Within r²SCAN+rVV10, polar orthorhombic (Pca21) Hf0.5Zr0.5O2 with Ge on 3.12% of the cation sites and Ce on 3.12% of the cation sites (relaxed lattice parameters and positions (zero stress), one Hf15Zr15GeCeO64 SQS, no configurational averaging) is found to have an average Bader charge per Ge atom of 2.50 e, an average Bader charge per Hf atom of 2.73 e, an average Bader charge per Zr atom of 2.69 e, an average Bader charge per Ce atom of 2.41 e and an average Bader charge per O atom of -1.35 e.

Within harmonic transition-state theory on RPBE//rev-vdW-DF2, the reaction (Cp)* → cyclo[CCHCHCHCH]* + H* on Si-terminated NiSi2(111) precovered with 5.2 CH3 per nm² (slab cell with a surface area of 1.15 nm²) is found to have a log10 of the rate constant of the forward reaction in s⁻¹ at 200 °C of -2.0, a log10 of the rate constant of the forward reaction in s⁻¹ at 300 °C of 0.5, a log10 of the rate constant of the forward reaction in s⁻¹ at 400 °C of 2.3 and a lg(k_rev/s⁻¹) at 300 °C, site-normalised, unit coverages of 2.7.

CH3CHCH2 adsorbed on Si-terminated IrSi(011) (axes b < a < c) precovered with 5.1 Cl per nm² (slab cell with a surface area of 1.57 nm²) was studied in rev-vdW-DF2 (remark: this method missed its lab check on clean surfaces), where its Ead (negative = bound) equals -0.56 eV and its adsorption energy relative to that on the clean surface (positive = destabilized) equals 0.59 eV.

the NH3-promoted aqueous hydrolysis of the Si-Si bond of SiH2(OH)-SiH3 (Si cluster model) (with 3 extra explicit water molecules and 1 M etchant, via an associative route) was studied in DLPNO-CCSD(T)/CBS//B3LYP-D4 plus ωB97M-V/SMD solvation (remark: this method missed its lab check), where its reactant-complex free energy at 25 °C, referenced to the free reactants equals 24.5 kJ/mol, its relative Gibbs energy of TS1 (Si-O bond forming and H transfer, 25 °C, separated reactants taken as zero) equals 61.1 kJ/mol, its Gibbs energy change from the separated reactants to the first intermediate (adduct) at 25 °C equals 52.7 kJ/mol, its Gibbs energy change from the separated reactants to transition state 2 (Si–Si bond scission) at 25 °C equals 63.8 kJ/mol, its Gibbs energy of the 2nd intermediate with respect to the infinitely separated reactants at 25 °C (bond ruptured, new group attached to the centre) equals 39.2 kJ/mol and its TS3 free energy referenced to the free reactants (H transfer, 25 °C) equals 45.3 kJ/mol.